Calculated properties

neodymium lutetium scandium oxide NdLuSc2O6 (Pmn2_1) by DD-RSH-CAM (remark: 4f levels left out) -> calculated band gap Eg 7.63 eV
GaAl4P5 (Cmc21) by DD-r2SCANH with spin-orbit coupling -> calculated band gap Eg 2.76 eV
Ag2HgSiTe2Se2 (C2) by HSE06 hybrid DFT -> calculated band gap Eg 1.01 eV
BeB2Se4 (I-4) by DD-r2SCANH with spin-orbit coupling -> calculated band gap Eg 2.99 eV
sodium yttrium tin telluride NaYSnTe3 (Imm2) by HSE06 hybrid DFT -> calculated band gap Eg 1.64 eV
NH4AlGeO4 (I-4) by G0W0 with spin-orbit coupling -> calculated band gap Eg 7.56 eV
trirutile ZnTa2O6 by G0W0 with spin-orbit coupling -> calculated band gap Eg 4.77 eV [expt.: ZnTa2O6 (Pbcn): band gap 4.36 eV]
calcite-type InBO3 (R-3c) by HSE06 hybrid DFT -> calculated band gap Eg 4.79 eV [expt.: band gap 5.3 eV (calcite type, powder)]
gallium aluminum selenide GaAlSe3 (Cc) by DD-r2SCANH with spin-orbit coupling -> calculated band gap Eg 2.87 eV
titanium iron gallium arsenide Ti2Fe4GaAs (P4/mmm) by HSE06 hybrid DFT -> calculated band gap Eg 1.71 eV
BiSb3SiTe3 (C2/m) by HSE06 hybrid DFT (remark: without spin-orbit coupling) -> calculated band gap Eg 0.00 eV
Fe2CoAl (F-43m) by r2SCAN meta-GGA -> calculated band gap Eg 0.00 eV
Cs2CuVTe3S (Pca2_1) by HSE06 hybrid DFT -> calculated band gap Eg 1.60 eV
NaBaTiNbO6 (R3m) by r2SCAN+rVV10 -> calculated band gap Eg 2.54 eV
CdGeN2 (I-42d) by DD-RSH-CAM with spin-orbit coupling -> calculated band gap Eg 2.20 eV
LaMg3Sb5Se6S6 (Cm) by HSE06 hybrid DFT -> calculated band gap Eg 2.11 eV
AgHg2AlTe4 (I-42m) by r2SCAN+rVV10 -> calculated band gap Eg 0.54 eV
Sc4Ge2O4Te (C2/c) by r2SCAN meta-GGA -> calculated band gap Eg 0.00 eV
tantalum molybdenum carbide Ta2MoC3 (P6_3/mmc) by r2SCAN meta-GGA -> calculated band gap Eg 0.00 eV
NbNOF6 (I2_13) by r2SCAN+rVV10 -> calculated band gap Eg 3.62 eV
Ge2SiH2SeCl2 (P2_1/c) by HSE06 hybrid DFT -> calculated band gap Eg 1.87 eV
TlCu2VTe4 (Cc) by r2SCAN+rVV10 -> calculated band gap Eg 0.62 eV
strontium titanium oxide Sr2Ti3O8 (Cmm2) by HSE06 hybrid DFT -> calculated band gap Eg 3.17 eV
ZnSi2As2Te2 (P-42_1m) by HSE06 hybrid DFT -> calculated band gap Eg 1.00 eV
yttrium tantalum niobium oxide YTa2NbO6 (Ama2) by HSE06 hybrid DFT -> calculated band gap Eg 2.12 eV
AlIrTeO6 (P-42_1m) by HSE06 hybrid DFT -> calculated band gap Eg 1.42 eV
Cs2LuGaO4 (P1) by r2SCANh -> calculated band gap Eg 3.69 eV
Ba3Th3Au6Sb8 (R3) by HSE06 hybrid DFT -> calculated band gap Eg 1.02 eV
barium lanthanum zinc telluride BaLa2ZnTe5 (I4/mcm) by r2SCAN meta-GGA -> calculated band gap Eg 0.59 eV
zinc gallium telluride Zn9Ga4Te11 (Pm) by HSE06 hybrid DFT -> calculated band gap Eg 0.72 eV
cubic pyrochlore Y2Ge2O7 by HSE06 hybrid DFT -> calculated band gap Eg 5.28 eV
Cs4HgGa12Sb6P4 (R-3) by HSE06 hybrid DFT -> calculated band gap Eg 0.26 eV